Computed values

Cd2Cl6Hg [#166] / r²SCAN+rVV10 / mean atomic volume 24.9 Å³ per atom
RhS3Tm [#148] / r2SCAN meta-GGA / mean atomic volume 20.0 Å³ per atom